Simulation summary

formula & symmetry & method & bulk modulus [GPa] \\
\hline
tetragonal Co1 Mo2 & I4/mcm, tetragonal & SevenNet-0 (machine-learned potential) & 230 \\
tetragonal As1 Br1 Ca3 Cl2 & P4/mmm, tetragonal & BLYP & 35 \\